| compound | case | theory | remark | result |
|---|---|---|---|---|
| a-Al2O3 (7.2 OH/nm²) | bis(tert-butylimido)bis(dimethylamido)molybdenum adsorbed on a full inhibitor layer of acetic acid (bound by AcOH + OH* → C2H3O2* + H2O; 5.4 per nm²), surface cell area 1.11 nm² | HSE06-D3(BJ)//r²SCAN+rVV10 | not checked against measurements; crowded by its periodic images; one patch of a glass that a learned potential made; the reference layer relaxed to a lower form; the slab has a lower form | molecular adsorption energy (negative if bound) -0.88 eV |
| hydroxylated monoclinic ZrO2(-111), with 4.5 bridging OH per nm² | (2,4-dimethylpentadienyl)(ethylcyclopentadienyl)ruthenium adsorbed, 1.33 nm² cell | transition-state theory on r²SCAN+rVV10 | not checked against measurements | Arrhenius activation energy of molecular desorption (250 °C) 0.94 eV; log10 of the prefactor of molecular desorption in s⁻¹ (250 °C) 18.1; log10 of the rate constant of molecular desorption in s⁻¹ (150 °C) 7.0; log10 of the rate constant of molecular desorption in s⁻¹ (250 °C) 9.1; log10 of the rate constant of molecular desorption in s⁻¹ (350 °C) 10.5; log10 of the rate constant of molecular desorption in s⁻¹ (450 °C) 11.6 |
| a-HfO2 (6.7 OH/nm²) | reaction O-[C3H9Si]* + Hf(NO3)4 → O-Hf(NO3)3* + [C3H9Si]NO3 at a full inhibitor layer of (dimethylamino)trimethylsilane (bound by SiMe3(NMe2) + H* → SiC3H9* + C2H7N; 2.5 per nm²), less one molecule per cell,, surface cell area 1.19 nm² | optB88-vdW//r²SCAN+rVV10 | not checked against measurements; one patch of a glass that a learned potential made | transition-state energy (relative to the separated reactants) -0.26 eV; activation barrier (from the adsorbed state) 1.88 eV; reaction energy (from the separated reactants to the adsorbed products) -0.81 eV; reaction energy (from the separated reactants to the separated products) -0.16 eV |
| model ruthenium native oxide, disordered RuO2 on Ru(0001), OH density 3.8 per nm² | reaction Mo(NtBu)2(NMe2)2 → Mo(NtBu)2(NMe2)* + NMe2* (Mo(NtBu)2(NMe2)2 = bis(tert-butylimido)bis(dimethylamido)molybdenum), surface cell area 1.57 nm² | r²SCAN+rVV10 | this method missed its lab check on barriers; one patch of a glass that a learned potential made | transition-state energy (relative to the separated reactants) -1.71 eV |
| bare TiN(100) | reaction [C6H6N]* + WCl5 → Cl* + [C6H6N]WCl4 at a full inhibitor layer of aniline (bound by aniline → C6H6N* + ½ H2; 4.5 per nm²), 1.78 nm² cell | rev-vdW-DF2//r²SCAN+rVV10 | not checked against measurements; from a constrained structure, not a true saddle; the top may be a constrained point on the way into the layer | transition-state energy (relative to the separated reactants) 1.33 eV |
| amorphous MoO3, OH coverage 4.1 nm⁻² (native MoOx model) | tetrakis(dimethylamido)hafnium adsorbed on a full inhibitor layer of 3-hexyne (bound by hexyne + H* → C6H11*; 2.7 per nm²), surface cell area 1.46 nm² | HSE06-D3(BJ)//r²SCAN+rVV10 | not checked against measurements; one patch of a glass that a learned potential made | molecular adsorption energy (negative if bound) -0.68 eV |
| bare Ru(0001) | H2 adsorbed on a full inhibitor layer of 2,2,6,6-tetramethyl-3,5-heptanedione (enol) (bound by Hthd → C11H19O2* + ½ H2; 1.9 per nm²), 1.57 nm² cell | rev-vdW-DF2//r²SCAN+rVV10 | r2SCAN+rVV10 missed its lab check on layers' densities and losses | molecular adsorption energy (negative if bound) -0.48 eV |
| Si0.5Ge0.5(100)-(2×1):H (1 H per dimer atom) | reaction Ge-H* + MoF6 → Ge-F* + MoHF5, in-plane cell area 1.22 nm², pressure of the gas 10 Pa | transition-state theory on rev-vdW-DF2//r²SCAN+rVV10 | this method missed its lab check on sticking probabilities; a higher saddle may lie on the way; an electron probably moves on adsorption; one random arrangement of the alloy; the path was followed in a higher electronic state; with estimated vibrations | log10 of the net rate per site in s⁻¹, ignoring competing reactions (150 °C) -6.0; log10 of the net rate per site in s⁻¹, ignoring competing reactions (250 °C) -4.6; log10 of the net rate per site in s⁻¹, ignoring competing reactions (350 °C) -3.7; log10 of the net rate per site in s⁻¹, ignoring competing reactions (450 °C) -3.1 |
| wurtzite CoO(0001) with 5.7 bridging OH per nm² (a model of cobalt's native oxide) | bis(ethylcyclopentadienyl)ruthenium adsorbed on a full inhibitor layer of butylphosphonic acid (bound by BuPO3H2 → PC4H10O3* + H*; 2.8 per nm²), 1.40 nm² cell | rev-vdW-DF2//r²SCAN+rVV10 | not checked against measurements; this method nearly closes the oxide's gap | molecular adsorption energy (negative if bound) -0.87 eV |
| bare (110) face of tungsten | reaction MoOF4 → MoOF3* + F* at a full inhibitor layer of butanethiol (bound by BuSH → C4H9S* + ½ H2; 6.1 per nm²), surface cell area 1.48 nm² | r²SCAN+rVV10 | - | reacting Mo-F distance at the transition state 2.43 Å; reacting Mo-W distance at the transition state 2.82 Å; reacting F-W distance at the transition state 2.09 Å |
| a-SiO2 (4.1 OH/nm²) | reaction O-H* + Mn(iPr-amd)2 → O-Mn(iPr-amd)* + HiPr-amd (Mn(iPr-amd)2 = bis(N,N'-diisopropylacetamidinato)manganese) at a full inhibitor layer of (dimethylamino)trimethylsilane (bound by SiMe3(NMe2) + H* → SiC3H9* + C2H7N; 2.8 per nm²), less one molecule per cell,, in-plane cell area 1.45 nm², pressure of the gas 10 Pa | transition-state theory on HSE06-D3(BJ)//r²SCAN+rVV10 | not checked against measurements; crowded by its periodic images; one patch of a glass that a learned potential made; the slab has a lower form; with estimated vibrations | log10 of the net rate per site in s⁻¹, ignoring competing reactions (150 °C) -3.0; log10 of the net rate per site in s⁻¹, ignoring competing reactions (250 °C) -3.5; log10 of the net rate per site in s⁻¹, ignoring competing reactions (350 °C) -3.9 |
| AlN(0001), with NH2 on three in four of the top Al atoms and NH3 on the rest, carrying the product of Mo(PhEt)2 → Mo(PhEt)* + PhEt | reaction Mo(PhEt)* + H2 → MoH(PhEt·H)*, surface cell area 1.00 nm² | rev-vdW-DF2//r²SCAN+rVV10 | not checked against measurements; its electronic state is in doubt; the path runs on past a lower product; the polar slab has an unscreened field; the precursor's own reaction is doubtful; the reference surface relaxed to a lower form | reaction energy (from the separated reactants to the adsorbed products) 0.69 eV |
| wurtzite ZnO(0001) surface hydroxylated with 5.6 OH/nm² at bridging sites | reaction Ru(dmbd)(CO)3 → Ru(dmbd)(CO)2* + CO (Ru(dmbd)(CO)3 = tricarbonyl(2,3-dimethylbutadiene)ruthenium), in-plane cell area 1.08 nm², pressure of the gas 10 Pa | transition-state theory on rev-vdW-DF2//r²SCAN+rVV10 | this method missed its lab check on sticking probabilities; a lower, reacted state exists; the polar slab has an unscreened field | Arrhenius activation energy of the reaction from the adsorbed state (250 °C) 1.32 eV; log10 of the rate constant of the reaction from the adsorbed state in s⁻¹ (250 °C) -0.5; log10 of the reverse rate constant in s⁻¹ (250 °C) 8.3; log10 of the reaction probability per collision (250 °C) -13.6 |
| bare Cu(111) | TiI4 adsorbed, 0.88 nm² cell | transition-state theory on rev-vdW-DF2//r²SCAN+rVV10 | this method missed its lab check on desorption | Arrhenius activation energy of molecular desorption (250 °C) 2.16 eV; log10 of the rate constant of molecular desorption in s⁻¹ (150 °C) -8.8; log10 of the rate constant of molecular desorption in s⁻¹ (250 °C) -3.8; log10 of the rate constant of molecular desorption in s⁻¹ (350 °C) -0.5; log10 of the rate constant of molecular desorption in s⁻¹ (450 °C) 1.9 |
| uncovered TiN(100) compared with amorphous SiO2 having an OH density of 4.1 nm⁻² | initial uptake of bis(N,N'-diisopropylacetamidinato)manganese with no inhibitor, partial pressure of the precursor: 10 Pa | transition-state theory on rev-vdW-DF2//r²SCAN+rVV10 (no better than guessing on published processes) | this method missed its lab check on sticking probabilities; first steps on ideal surfaces, not a film's selectivity; one patch of a glass that a learned potential made; the limits are for a further step that takes 1 s or no time; the slab has a lower form; this approach missed its lab check on selectivity; uptake on SiO2 may be too high; uptake on TiN(100) may be too high | lower limit of log10 of the uptake rate on TiN(100) over that on SiO2 (350 °C) -2.2; upper limit of log10 of the uptake rate on TiN(100) over that on SiO2 (350 °C) -0.4 |
| clean NiAl(110) surface | tetrakis(ethylmethylamido)hafnium adsorbed, surface cell area 0.92 nm² | RPBE//r²SCAN+rVV10 | not checked against measurements; crowded by its periodic images | molecular adsorption energy (negative if bound) 1.08 eV |
| Si(110), with one H on each top Si atom | Ge2H6 adsorbed, 1.25 nm² cell, gas at 10 Pa | transition-state theory on r²SCAN+rVV10 | not checked against measurements | log10 of the equilibrium fractional coverage by the intact molecule, ignoring reactions (250 °C) -9.8 |
| bare (0001) face of cobalt | reaction [C4H7O]* + Hf(NMe2)4 → NMe2* + [C4H7O]Hf(NMe2)3* (Hf(NMe2)4 = tetrakis(dimethylamido)hafnium) at a full inhibitor layer of butanal (bound by butanal → C4H7O* + ½ H2; 6.1 per nm²), less one molecule per cell,, in-plane cell area 1.47 nm², pressure of the gas 10 Pa | transition-state theory on rev-vdW-DF2//r²SCAN+rVV10 | not checked against measurements; from a constrained structure, not a true saddle; the final products' energy is unknown; the reference layer relaxed to a lower form; with estimated vibrations | log10 of the net rate per site in s⁻¹, ignoring competing reactions (150 °C) -47.9; log10 of the net rate per site in s⁻¹, ignoring competing reactions (250 °C) -39.7; log10 of the net rate per site in s⁻¹, ignoring competing reactions (350 °C) -34.2 |